First-principles data

* MgRh5Zr4 in P4/mmm, tetragonal: r²SCAN reflectance at 450 nm 38 %, reflectance at 550 nm 41 %, reflectance at 633 nm 50 %, reflectance at 650 nm 52 %
* NaO7V3 in C2, monoclinic: r²SCAN+U mean atomic volume 12.6 A^3/atom
* HPbPu3 in Pm-3m, cubic: r²SCAN E_f -0.55 eV/atom
* BrCsI2Rb2 in I4/mmm, tetragonal: r²SCAN+rVV10 E_f -1.81 eV/atom
* S3SbSr in C2/m, monoclinic: r²SCAN+rVV10 shifted to the HSE06 gap refractive index along the b axis at 589 nm 2.98, principal refractive index at 589 nm (axis nearly normal to the ab plane) 3.10, 589 nm refractive index along an indicatrix axis inclined at 3° to a 3.66
* Au6GaZn8 in R-3, rhombohedral: r²SCAN unscreened free-electron (Drude) plasma energy 6.24 eV, minimum Drude plasma frequency over polarization directions 5.55 eV, lowest plasmon energy 10.98 eV, negative of the ratio of the real to the imaginary part of the permittivity at 633 nm 0.43, solar absorptance of an opaque sample 30 %, VLT (10 nm film) 23 %
* Cl8Fe2MnTl in P1, triclinic: r²SCAN+U+rVV10 hole effective mass mh* at 3° to the [1−10] axis 4.6 m_e, hole eff. mass (15° from c) 50 m_e
* Cs2CuI2Br4 in I4/mmm: r²SCAN+rVV10 net magnetic moment μ 0.11 Bohr magnetons per atom
* AlAuC2Ti4 in P-6m2, hexagonal: r²SCAN reflectance at 450 nm 46 %, reflectance at 550 nm 46 %, reflectance at 633 nm 45 %, reflectance at 650 nm 46 %
* BaCu8Zn4 in I4/mmm, tetragonal: r²SCAN imaginary part of the dielectric constant due to interband transitions at 3 eV 8.7, imaginary part of the dielectric constant due to interband transitions at 5 eV 5.1
* B2Fe2Y in I4/mmm, tetragonal: r²SCAN average atomic basin volume of yttrium from Bader analysis 13.5 Å3, average atomic basin volume of iron from Bader analysis 11.0 Å3, average atomic basin volume of boron from Bader analysis 12.0 Å3
* Fe3Ir4Rh2 in C2/m, monoclinic: r²SCAN compression modulus 265 GPa